- pristine TiN(100), (ethylcyclopentadienyl)(pyrrolyl)ruthenium adsorbed on a full inhibitor layer of aniline (bound by aniline → C6H6N* + ½ H2; 4.5 per nm²), 1.78 nm² cell: r²SCAN+rVV10 (remark: its electronic state is in doubt) shortest distance from the molecule's Ru to an inhibitor's H 3.03 Å, height of the precursor's Ru above the undisturbed layer's top heavy atom 3.5 Å, net Bader charge of the adsorbed molecule 0.00 e
- wurtzite ZnO(0001) surface hydroxylated with 5.6 OH/nm² at bridging sites, bis(ethylcyclopentadienyl)ruthenium adsorbed on a full inhibitor layer of butanethiol (bound by BuSH + OH* → C4H9S* + H2O; 5.5 per nm²), less one molecule per cell,, 1.44 nm² cell: r²SCAN+rVV10 (remark: the polar slab has an unscreened field) shortest distance from the molecule's Ru to an inhibitor's H 3.07 Å, height of the precursor's Ru above the undisturbed layer's top heavy atom 2.5 Å, net Bader charge of the adsorbed molecule 0.02 e